Simulation summary

Zr3MoPd2Si3 (Amm2); r²SCAN+D3(BJ); density of states within about 0.2 eV of the Fermi level: 0.451 states/eV per atom
MgCu4P2 (P42/mnm); SevenNet-0 (machine-learned potential); lowest optical phonon at the zone centre (negative if imaginary): 71.37 cm⁻¹